Computed values

r2SCAN shifted to the HSE06 gap gives HgCo(SeCN)4 in I-4 a refractive index for 589 nm light polarised normal to the c axis of 2.19 and an index of refraction for c-polarized light (589 nm) of 2.02.

r2SCAN shifted to the HSE06 gap gives Ba2ScAlO5 in Cm, No. 8 a refractive index at 589 nm in a direction 6° from the a axis of 1.92, an index of refraction along b at a wavelength of 589 nm of 1.93 and a refractive index n for 589 nm light polarised almost normal to the a–b plane of 1.94.

r2SCAN+rVV10 shifted to the HSE06 gap predicts that CsCePo2 in R-3m, No. 166 has a refractive index for 589 nm light polarised normal to the c axis of 2.70 and an index of refraction for c-polarized light (589 nm) of 2.50.

r2SCAN shifted to the HSE06 gap predicts that Pa2MoO6 in I4/mmm has a refractive index for 589 nm light polarised normal to the c axis of 2.05 and an index of refraction for c-polarized light (589 nm) of 1.27.

r2SCAN+U+rVV10 shifted to the HSE06 gap predicts that Cs2WBr4F2 in C2/m, No. 12 has a refractive index at 589 nm in a direction 51° from the a axis of 1.79, a n (λ = 589 nm, E at 38° to c) of 2.00 and a refractive index for 589 nm light polarised at an angle of 9° to the b-axis of 2.04.

r2SCAN shifted to the HSE06 gap gives Rb4RuO4 in I4/m a refractive index for 589 nm light polarised normal to the c axis of 2.13 and an index of refraction for c-polarized light (589 nm) of 1.82.

r2SCAN shifted to the HSE06 gap predicts that KZnScS3 in Cmcm has an index of refraction for a-polarized light (589 nm) of 2.43, an index of refraction along b at a wavelength of 589 nm of 2.23 and an index of refraction for c-polarized light (589 nm) of 2.41.

r2SCAN shifted to the HSE06 gap predicts that Bi14CrO24 in P1, No. 1 has a refractive index for 589 nm light polarised at an angle of 34° to the b-axis of 2.38, a refractive index at 589 nm in a direction 32° from the a axis of 2.38 and a n (λ = 589 nm, E at 19° to c) of 2.41.